Calculated properties

crystal; symmetry; case; functional; result
Cu2CdGeTe2Se2; C2; electrons; HSE06 with spin–orbit coupling; "thermopower at 600 K for a doping level of 1e+18 cm⁻³ -362 uV/K; thermopower at 600 K for a doping level of 1e+19 cm⁻³ -207 uV/K; thermopower at 600 K for a doping level of 1e+20 cm⁻³ -110 uV/K"
FeYSr3O6; R-3c; T/K = 300; r2SCAN+U; "median mean free path of heat-carrying phonons 24 nm; median group speed of heat-conducting phonon modes 3.2 km s⁻¹; median lifetime of heat-carrying phonons 6.6 ps"
olivine-type EuNaGeO4; -; T/K = 600; r2SCAN; "lattice thermal conductivity along the a axis within a single 100 nm grain 1.4 W/m·K; b-axis lattice thermal conductivity of a single 100 nm grain 1.9 W/m·K; lattice thermal conductivity along the c axis within a single 100 nm grain 1.6 W/m·K"
AgCrO2 (silver chromite); P2/c; T/K = 300; r2SCAN+U; "phonon thermal conductivity 42 W/m·K; lattice thermal conductivity κ_pure of isotopically pure material 43 W/m·K; lattice thermal conductivity of a polycrystal with 100 nm grains 24 W/m·K; phonon thermal diffusivity 16 mm²/s; heat capacity at constant volume (C_v) 2.66 MJ/(m³ K); heat-capacity-weighted anharmonic phonon linewidth as a percentage of frequency 0.56"